Calculated properties

MgAl2GeN4 [I-42m, no. 121] was studied in G0W0@r2SCAN (with r2SCAN's spin-orbit coupling added), where its lowest direct bandgap relative to the fundamental bandgap (one-shot GW with spin-orbit interaction) equals 0.00 eV.
Within G0W0@r2SCAN (with r2SCAN's spin-orbit coupling added), SrBi2O6 [P-31m, no. 162] is found to have a lowest direct bandgap relative to the fundamental bandgap (one-shot GW with spin-orbit interaction) of 0.19 eV.